1. Lu2NiGa (space group P4/mmm): r2SCAN density of electronic states g(E) within roughly 0.4 eV on either side of the Fermi level 0.506 states/eV per atom
2. YNpSb2 (space group P4/mmm), Np-site Zr, 1 in every 8 substituted: PBEsol density of electronic states g(E) within roughly 0.4 eV on either side of the Fermi level 1.711 states/eV per atom, spin polarisation in the vicinity of the Fermi level 87.61 %, net magnetic moment of the simulation cell (spin only) 27.7 Bohr magnetons, maximum local spin moment 3.632 Bohr magnetons
3. ordered Hf0.875Ti0.125C (space group P4/mmm), C-site B (site 1 of 4), 1 in every 16 substituted: v2-sregTM density of electronic states g(E) within roughly 0.4 eV on either side of the Fermi level 0.171 states/eV per atom
4. Y7Pt3 (space group P63mc): PBEsol density of electronic states g(E) within roughly 0.4 eV on either side of the Fermi level 1.290 states/eV per atom
5. Ca3Pt4Si2 (space group C2/m): r2SCAN density of electronic states g(E) within roughly 0.4 eV on either side of the Fermi level 0.454 states/eV per atom
6. Nb7Mo5 (space group Cmmm): HSE06 density of electronic states g(E) within roughly 0.4 eV on either side of the Fermi level 0.713 states/eV per atom
7. MgSc2Sn2 (space group P4/mbm), neutral Mg vacancy defect, 30-atom supercell: HSE06 density of electronic states g(E) within roughly 0.4 eV on either side of the Fermi level 0.439 states/eV per atom
8. shandite-type Rh3In2S2: mBEEF density of electronic states g(E) within roughly 0.4 eV on either side of the Fermi level 0.421 states/eV per atom
9. RhPtGa4 (space group P4/mmm), Zn substituting for Ga, 1 in 16: optB88-vdW density of electronic states g(E) within roughly 0.4 eV on either side of the Fermi level 0.435 states/eV per atom
10. GaBPSb (space group Cm), P-site Si (next to 1 B), 1 in every 6 substituted: PBEsol density of electronic states g(E) within roughly 0.4 eV on either side of the Fermi level 0.116 states/eV per atom
11. TaMo3Se6Te2 (space group P-6m2), Mo-site Bi (site 1 of 2), 1 in every 12 substituted: r2SCAN+rVV10 (remark: doubtful: the cells may differ in a second way, such as a distortion that only some of them made, so their differences needn't come from the stated change) density of electronic states g(E) within roughly 0.4 eV on either side of the Fermi level 0.354 states/eV per atom
12. NbCoAs (space group Pnma): HSE06 density of electronic states g(E) within roughly 0.4 eV on either side of the Fermi level 0.500 states/eV per atom